Crystal	Space group	System	Method	Remark	Result
LiF	No. 225	under (110)[1-10] shear, all other stress components relaxed	r²SCAN	-	length of the most stretched Li–F bond at 0% shear strain 1.995 Å; length of the most stretched Li–F bond at 1.4% shear strain 2.009 Å; length of the most stretched Li–F bond at 3.5% shear strain 2.032 Å; length of the most stretched Li–F bond at 7% shear strain 2.074 Å; length of the most stretched Li–F bond at 10.5% shear strain 2.121 Å
Pmc21 MgZnO2 doped with 1.3×10^21 cm^-3 Ce on Mg sites (6.25% substitution)	-	neutral dopants arranged periodically in an ordered alloy, fixed undoped r2SCAN cell, without spin-orbit interaction	TASK on r2SCAN geometries	not checked against measurements	Bloch character of the unfolded band at the Fermi energy 74 %; cerium admixture in the band at the Fermi energy 24 %; band weight on replaced host atom (undoped, at FS) 0.5 %
an O vacancy with added H and F near the interface of amorphous HfO2 on amorphous SiO2	-	1.2 Å into the amorphous HfO2 from interface 1	r²SCAN	one site in one model; not checked against measurements	Eb (>0 bound, free-atom H and F reference), q = +1 conserved 7.67 eV; Eb (>0 bound, free-atom H and F reference), q = 0 conserved 9.48 eV; E_bind (positive = bound) referenced to single H and F atoms in vacuum, EF = EC of a-HfO2 9.48 eV
Ru(0001) (clean)	-	band of the skeletal bend at N bonded to two C and two Ru (mixed with the rock of CH3 bonded to N; the higher in wavenumber of 2 such; one mode per cell) at the reacting site before the step SiMe3* → SiMe2* + Me* (earlier: SiMe3(NMe2) dissociates at its bond to NMe2), in-plane cell area of 1.0 nm²	rev-vdW-DF2	not checked against measurements	out-of-plane IR intensity per cell 0.0 km/mol